formula & symmetry & case & method & remark & IP [eV] \\
\hline
chalcopyrite CuGaSe$_{2}$ (110) surface & - & 8.1 Å slab & DFT-PBE & - & 5.14 \\
BiGaO$_{3}$ (11-20) surface & R3c & 8.3 Å slab & DFT-PBEsol & - & 6.47 \\
MoSTe & R3m & sheet, 1 layer & rev-vdW-DF2 & doubtful & 6.11 \\
half-Heusler LiCdAs & F-43m & (110) surface, 6.7 Å film & DFT-PBEsol & - & 4.35 \\
AlB$_{2}$P$_{3}$ (11-20) surface & P3m1 & 6.8 Å slab & HSEsol & - & 5.89 \\
tetragonal GeS$_{2}$ (110) surface & I-42d & 13.8 Å slab & DFT-PBEsol & - & 6.64 \\
In$_{3}$AlGaN$_{2}$As$_{3}$ (010) surface & Cm & 7.8 Å slab & HSE03 & - & 5.34 \\
CdBiO$_{2}$Cl & P2$_{1}$/m & two-dimensional (2D) nanosheet, 2 layers thick & DFT (LDA) & - & 7.31 \\
In$_{2}$AlAs$_{2}$Sb (11-20) surface & P3m1 & 6.5 Å slab & DFT-PBEsol & - & 5.03 \\
rhombohedral Bi$_{2}$Se$_{3}$ & - & two-dimensional (2D) nanosheet, 3 layers thick & DFT-HSE06 & - & 5.83 \\
In4Se3S & Pm & sheet, 1 layer & r2SCAN+D3(BJ) & doubtful & 6.29 \\
r-BN & R3m & sheet, 2 layers & DFT (LDA) & doubtful & 5.99 \\